monoclinic AlInAu$_{3}$ (P2$_{1}$/m, No. 11), (001)-oriented surface, 16.1 Å film by r²SCAN => computed energy gap 0.0 eV
rhombohedral B$_{2}$PSb (R3m, No. 160) by HSE06 => computed energy gap 1.0 eV
monoclinic AuK$_{5}$Cl$_{4}$ (C2/m, No. 12) by optPBE-vdW => computed energy gap 3.4 eV
monoclinic MoNb$_{2}$HfC$_{4}$ (C2/m, No. 12), (010)-oriented surface, 4.7 Å film by r²SCAN => computed energy gap 0.0 eV
monoclinic TiHfSi$_{2}$ (C2, No. 5) by r²SCAN => computed energy gap 0.0 eV
tetragonal CuCsO (I4/mmm, No. 139) by r²SCAN => computed energy gap 1.3 eV
trigonal CaCsSbCl$_{6}$ (P312, No. 149) by HSE06 => computed energy gap 4.4 eV
orthorhombic PtK$_{2}$As$_{2}$ (Cmcm, No. 63), (100)-oriented surface, 6.3 Å film by GGA-PBEsol (remark: doubtful: the gap is so narrow that the bands may be crossed or inverted) => computed energy gap 0.1 eV